DFT results

rhombohedral BaTiO3 (11-20)/BaTe2 (112), fit 2 / r²SCAN+rVV10 with HSE06 band edges / valence offset (film less substrate): -3.16 eV / conduction offset (film less substrate): -0.575 eV
MoYN3 (space group C2/c, No. 15) / DFT (r2SCAN) / shear modulus: 43 GPa / Young's modulus: 105 GPa
film of Ta2C (0001) on CaMg2N2 (0001) / r²SCAN+rVV10 with HSE06 band edges (remark: this method failed a lab check: a barrier's change between two metals on one substrate) / electron barrier: 2.66 eV / hole barrier: 0.644 eV
Mg (10-11) with a PtGe (001) overlayer, fit 3 / r²SCAN+rVV10 / work of separation: 2.36 J/m² / shortest distance across: 2.55 Å / contact potential: 0.944 eV
Bi (0001) with a ZrSi (010) overlayer / r²SCAN+rVV10 / work of separation: 0.824 J/m² / shortest distance across: 2.98 Å / contact potential: 0.424 eV
YNiSb (110) with an Au (111) overlayer / r²SCAN+rVV10 / shortest distance across: 2.62 Å / interface dipole: 1.57 eV
SrTiO3 (110) with a Sr3As4 (010) overlayer / r²SCAN+rVV10 / work of separation: 1.11 J/m² / shortest distance across: 2.28 Å / interface dipole: -0.392 eV
film of Ag (110) on Li2AgSb (110), fit 2 / r²SCAN+rVV10 with HSE06 band edges (remark: this method failed a lab check: a barrier's change between two metals on one substrate) / electron barrier: 0.865 eV / hole barrier: -0.200 eV
amorphous Y0.8Al0.2O1.5 on GaN / dielectric-dependent PBE0 (remark: a learned potential made the glass) / computed insulator gap: 6.09 eV
Si (110) with a Cu2ZnGeSe4 (001) overlayer, fit 2 / r²SCAN+rVV10 / work of separation: 1.02 J/m² / shortest distance across: 2.34 Å / interface dipole: -0.389 eV
film of CuPd (110) on YTaO4 (010) (M′-fergusonite structure) / r²SCAN+rVV10 with HSE06 band edges / electron barrier: 1.52 eV
VB2 (10-11) with an In (101) overlayer / r²SCAN+rVV10 / work of separation: 1.56 J/m² / shortest distance across: 2.42 Å / contact potential: -0.790 eV
film of V5Si3 (100) on SrCaGe (100) / r²SCAN+rVV10 with HSE06 band edges (remark: this method failed a lab check: a barrier's change between two metals on one substrate) / electron barrier: 0.232 eV / hole barrier: 0.624 eV
SrBi2O4 (100) with a Lu2WO6 (001) overlayer / r²SCAN+rVV10 / work of separation: 0.731 J/m² / shortest distance across: 2.20 Å / interface dipole: 1.32 eV
P63/m LaBr3(10-10) on Fm-3m CaF2(111) / r²SCAN+rVV10 with HSE06 band edges / valence offset (film less substrate): 1.91 eV / conduction offset (film less substrate): -3.18 eV
Si–Si1−xGex (x = 0.53125) heterointerface, (001) orientation, at the in-plane lattice constant of Si0.6875Ge0.3125 / HSE06+SOC / electron barrier from the first layer into the second: 0.385 eV / hole barrier from the first layer into the second: -0.392 eV / computed first layer's gap: 0.918 eV / computed second layer's gap: 0.911 eV
film of V2AlC (0001) on Zr3GeO8 (101) / r²SCAN+rVV10 with HSE06 band edges (remark: this method failed a lab check: a barrier's change between two metals on one substrate) / electron barrier: 0.917 eV / hole barrier: 4.80 eV
IrP3 (100) with a Ca (100) overlayer / r²SCAN+rVV10 (remark: this method failed a lab check: work of separation) / work of separation: 2.87 J/m²
W3Y on amorphous ZrO2 / r²SCAN with HSE06 band edges (remark: a learned potential made the glass; doubtful) / hole barrier: 4.30 eV
Zn0.375Cd0.625Se/Cd0.5625Mg0.4375S0.3125Se0.6875 on Zn0.625Cd0.375Se(001) / HSE06+SOC / electron barrier from the first layer into the second: 0.277 eV / hole barrier from the first layer into the second: 0.456 eV / computed first layer's gap: 1.60 eV / computed second layer's gap: 2.34 eV
film of Cu (001) on SrO-terminated SrTiO3 (001) (cubic perovskite structure) / r²SCAN+rVV10 / spacing: 2.37 Å
TiS3 monolayer on a Nb2CS2 electrode / r²SCAN+rVV10 with HSE06 band edges (remark: this method failed a lab check: a barrier's change between two contacts, against spectra) / electron barrier: 0.867 eV / hole barrier: 0.248 eV
ZrCoBi (110) with a MgF2 (100) overlayer / r²SCAN+rVV10 / work of separation: 0.542 J/m² / shortest distance across: 2.29 Å / interface dipole: 0.174 eV
Ibam SiS2(100) on F-43m InSb(111)A / r²SCAN+rVV10 / work of separation: 0.150 J/m² / shortest distance across: 3.20 Å / interface dipole: -0.179 eV